Q: What does PBE give for Lu2MgO4 [I4/mmm, tetragonal]?
A: The direction-averaged hole mass mh (harmonic mean) is 1.294 m0.

Task: estimate the LDA result for a 2D sheet of CdI2.
Answer: direction-averaged hole mass mh (harmonic mean) 0.650 m0

Task: estimate the r²SCAN result for Na4GeO3 [Cc].
Answer: direction-averaged hole mass mh (harmonic mean) 1.859 m0

Q: What does LDA give for O2SnZn [P4mm, tetragonal] (remark: doubtful)?
A: The direction-averaged hole mass mh (harmonic mean) is 0.819 m0.

Task: estimate the RPBE+D3 result for AsCl3Sr3 [Pm-3m, cubic].
Answer: direction-averaged hole mass mh (harmonic mean) 0.381 m0

Q: What does PBEsol give for Al2O6SrZr [P4/mmm, tetragonal] (at a pressure of 2 GPa)?
A: The direction-averaged hole mass mh (harmonic mean) is 0.787 m0.

Task: estimate the PBE result for Al2GeSiO7 [Cm] (+0.5% biaxial strain in the (001) plane) (remark: doubtful).
Answer: direction-averaged hole mass mh (harmonic mean) 2.032 m0

Task: estimate the GLLB-SC result for a 2D sheet of GeSSb2Te3 (+1.5% in-plane uniaxial strain perpendicular to the shortest lattice vector) (remark: doubtful: the k-points may have missed a band edge, or a crossing of bands).
Answer: direction-averaged hole mass mh (harmonic mean) 0.273 m0

Task: estimate the TPSS result for MgZnW2O8 [P2] (remark: doubtful).
Answer: direction-averaged hole mass mh (harmonic mean) 2.260 m0

Task: estimate the AM05+U result for CdCl4Zn [I-4, tetragonal].
Answer: direction-averaged hole mass mh (harmonic mean) 1.226 m0

Q: What does LDA give for C5GeSi4 [P3m1, trigonal]?
A: The direction-averaged hole mass mh (harmonic mean) is 0.557 m0.

Task: estimate the revPBE+D3(BJ) result for O8Si3Sn [C2, monoclinic] (-3.6% (001) biaxial strain).
Answer: direction-averaged hole mass mh (harmonic mean) 3.154 m0

Q: What does PBEsol give for InO4ScZn [R3m, rhombohedral]?
A: The direction-averaged hole mass mh (harmonic mean) is 2.064 m0.

Task: estimate the PBEsol result for cubic perovskite AlLaO3 (-2.4% (111) biaxial strain) (remark: doubtful).
Answer: direction-averaged hole mass mh (harmonic mean) 0.840 m0

Task: estimate the PBE result for CaO6PbSn2 [Amm2, orthorhombic] (at a pressure of 2 GPa) (remark: doubtful).
Answer: direction-averaged hole mass mh (harmonic mean) 1.504 m0

Task: estimate the PBEsol result for Cd6S4SeTe [R3, rhombohedral].
Answer: direction-averaged hole mass mh (harmonic mean) 0.247 m0

Q: What does LDA give for NbO5Ta [Pm, monoclinic] (remark: doubtful)?
A: The direction-averaged hole mass mh (harmonic mean) is 2.047 m0.

Q: What does WC give for InAl3P4 [R3m] (+1.5% biaxial strain in the (10-10) plane)?
A: The direction-averaged hole mass mh (harmonic mean) is 0.333 m0, the E_strain is 4.680 meV/atom and the mean in-plane stress σ∥ (positive = tensile) is 2.243 GPa.

Task: estimate the PBE result for Hf2O8SiZr [Cm, monoclinic] (at a pressure of 10 GPa) (remark: doubtful).
Answer: direction-averaged hole mass mh (harmonic mean) 2.622 m0

Q: What does PBEsol+D3(BJ) give for orthorhombic Se2Si [Ibam, orthorhombic] (+1.5% (100) biaxial strain)?
A: The direction-averaged hole mass mh (harmonic mean) is 1.286 m0.

Q: What does PBE give for GaAlN2 [P3m1] (+0.75% uniaxial strain along [0001])?
A: The direction-averaged hole mass mh (harmonic mean) is 0.704 m0, the E_strain is 0.623 meV/atom and the uniaxial stress (+ tensile, − compressive) is 2.495 GPa.

Task: estimate the PBE+D3(BJ) result for FK [Fm-3m, cubic] (+2% [001] uniaxial strain, lateral dimensions fixed) (remark: doubtful).
Answer: direction-averaged hole mass mh (harmonic mean) 2.828 m0

Q: What does GFN1-xTB (tight binding) give for rock-salt AgCl (+2.4% (111) biaxial strain) (remark: doubtful)?
A: The direction-averaged hole mass mh (harmonic mean) is 0.885 m0.

Q: What does WC give for Mg3O4Zn [Pm-3m, cubic] (+0.75% [001]/[110] shear strain) (remark: doubtful)?
A: The direction-averaged hole mass mh (harmonic mean) is 0.955 m0.